Simulation summary

formula; space group; functional; result
CaF6Ti; Fm-3m; r2SCAN; "minimum titanium–fluorine bond distance d_min 1.87 Å; minimum calcium–fluorine bond distance d_min 2.25 Å"
AuGeZr; Pnma; r2SCAN; "minimum gold–germanium bond distance d_min 2.56 Å; minimum zirconium–germanium bond distance d_min 2.87 Å"
BaPd3In5; Cmcm; r2SCAN; "minimum palladium–indium bond distance d_min 2.65 Å; minimum barium–palladium bond distance d_min 3.64 Å"
ErPdZn; P-62m; r2SCAN; "minimum palladium–zinc bond distance d_min 2.62 Å; minimum erbium–palladium bond distance d_min 2.90 Å"
Ga3GeSr2Zn4; P-4m2; r2SCAN; "minimum zinc–gallium bond distance d_min 2.53 Å; minimum zinc–germanium bond distance d_min 2.61 Å; minimum strontium–zinc bond distance d_min 3.31 Å"
RbAc2US6; R3; r2SCAN+rVV10; "minimum uranium–sulfur bond distance d_min 2.62 Å; minimum actinium–sulfur bond distance d_min 2.92 Å; minimum rubidium–sulfur bond distance d_min 3.14 Å"
BiSn; I-4m2; r2SCAN+rVV10; minimum tin–bismuth bond distance d_min 3.16 Å
Hg2K3PaSe6; C2/m; r2SCAN+rVV10; "minimum mercury–selenium bond distance d_min 2.52 Å; minimum protactinium–selenium bond distance d_min 2.65 Å; minimum potassium–selenium bond distance d_min 3.17 Å"
ClNNd2O; P3m1; r2SCAN; "minimum neodymium–nitrogen bond distance d_min 2.28 Å; minimum neodymium–oxygen bond distance d_min 2.34 Å; minimum neodymium–chlorine bond distance d_min 3.13 Å"
AuCaInMg; C2/m; r2SCAN; "minimum magnesium–gold bond distance d_min 2.72 Å; minimum gold–indium bond distance d_min 2.87 Å; minimum calcium–gold bond distance d_min 3.03 Å"
CGe2Mn2Th2; C2/m; r2SCAN; "minimum manganese–carbon bond distance d_min 1.94 Å; minimum manganese–germanium bond distance d_min 2.51 Å; minimum thorium–carbon bond distance d_min 2.68 Å"
Ca(SH)Br; P63mc; r2SCAN+rVV10; "minimum hydrogen–sulfur bond distance d_min 1.34 Å; minimum calcium–sulfur bond distance d_min 2.78 Å; minimum calcium–bromine bond distance d_min 2.98 Å"
Ag2KPSe4; I-42m; r2SCAN+rVV10; "minimum phosphorus–selenium bond distance d_min 2.22 Å; minimum silver–selenium bond distance d_min 2.68 Å; minimum potassium–selenium bond distance d_min 3.31 Å"
Al2Br6OSn; P2_1/c; r2SCAN+rVV10; "minimum aluminum–oxygen bond distance d_min 1.76 Å; minimum aluminum–bromine bond distance d_min 2.27 Å; minimum tin–bromine bond distance d_min 2.76 Å"
Cs6Po2Se; Immm; r2SCAN+rVV10; "minimum cesium–selenium bond distance d_min 3.64 Å; minimum cesium–polonium bond distance d_min 3.87 Å"
Cl10Cs4Hg3; I4/mmm; r2SCAN+rVV10; "minimum mercury–chlorine bond distance d_min 2.59 Å; minimum cesium–chlorine bond distance d_min 3.43 Å"
As4CsH3O12; P1; r2SCAN; "minimum hydrogen–oxygen bond distance d_min 0.98 Å; minimum arsenic–oxygen bond distance d_min 1.64 Å; minimum cesium–oxygen bond distance d_min 3.07 Å"
CsF7Tl2; Cmmm; r2SCAN; "minimum thallium–fluorine bond distance d_min 2.19 Å; minimum cesium–fluorine bond distance d_min 3.06 Å"
Br3LiMn; P2_1/m; r2SCAN+U+rVV10; "minimum lithium–bromine bond distance d_min 2.49 Å; minimum manganese–bromine bond distance d_min 2.56 Å"
AuCa2Ga5; Cmcm; r2SCAN; "minimum gold–gallium bond distance d_min 2.52 Å; closest Ga–Ga contact distance 2.56 Å; minimum calcium–gallium bond distance d_min 3.06 Å; minimum calcium–gold bond distance d_min 3.19 Å"
Nb2Se3; P3m1; r2SCAN+rVV10; minimum niobium–selenium bond distance d_min 2.59 Å
Ni2ZnGa; P4/mmm; r2SCAN; "minimum nickel–gallium bond distance d_min 2.48 Å; minimum nickel–zinc bond distance d_min 2.48 Å"
Cl6CoCsSb; P312; r2SCAN+U+rVV10; "minimum cobalt–chlorine bond distance d_min 2.46 Å; minimum antimony–chlorine bond distance d_min 2.66 Å; minimum cesium–chlorine bond distance d_min 3.42 Å"
CsGeLaS4; P2_1/m; r2SCAN+rVV10; "minimum germanium–sulfur bond distance d_min 2.18 Å; minimum lanthanum–sulfur bond distance d_min 2.91 Å; minimum cesium–sulfur bond distance d_min 3.47 Å"
KF·4H2O; P21/c; r2SCAN+rVV10; "minimum oxygen–hydrogen bond distance d_min 0.97 Å; minimum hydrogen–fluorine bond distance d_min 1.70 Å; minimum potassium–oxygen bond distance d_min 2.74 Å"
Ni2PdPt; Pmmm; r2SCAN; "minimum nickel–platinum bond distance d_min 2.60 Å; minimum nickel–palladium bond distance d_min 2.62 Å"
CF2Sc2; R-3m; r2SCAN+rVV10; "minimum scandium–fluorine bond distance d_min 2.19 Å; minimum scandium–carbon bond distance d_min 2.27 Å"
C5Nb5Zr; C2/m; r2SCAN; "minimum niobium–carbon bond distance d_min 2.12 Å; minimum zirconium–carbon bond distance d_min 2.27 Å"
AlCaIrSi2; I-4m2; r2SCAN; "closest Si–Si contact distance 2.40 Å; minimum aluminum–silicon bond distance d_min 2.47 Å; minimum iridium–silicon bond distance d_min 2.47 Å; minimum calcium–silicon bond distance d_min 3.06 Å"
Na2BaNpCl8; P2/m; r2SCAN+rVV10; "minimum neptunium–chlorine bond distance d_min 2.60 Å; minimum sodium–chlorine bond distance d_min 2.71 Å; minimum barium–chlorine bond distance d_min 2.93 Å"
AlMg7; I4/mmm; r2SCAN; "minimum magnesium–aluminum bond distance d_min 3.07 Å; closest Mg–Mg contact distance 3.07 Å"
CuInSc; P-6m2; r2SCAN; "minimum copper–indium bond distance d_min 2.59 Å; minimum scandium–indium bond distance d_min 3.06 Å"